We ran HSE06 ΔSCF on r²SCAN+rVV10 geometries on a surface Hf atom (bonded to 3 O and 3 F, and to Cl of the adsorbate; 2.7 Å below the adsorbate-free surface's top heavy atom) beside intact adsorbed TaCl5 on F-terminated amorphous HfO<sub>2</sub> (6.7 F nm⁻²) (at a coverage of 0.84/nm²) (remark: its lab check passed, but had no case like this; one small patch, and a learned potential made the glass; the surface is metastable, as it has a lower form; its calibration, in a metal, may not carry over; less sure for a transition metal in a compound) and found that its Hf 4f7/2 binding energy (referenced to the vacuum level of the adsorbate-free surface, calibrated to one measured line) is 22.66 eV.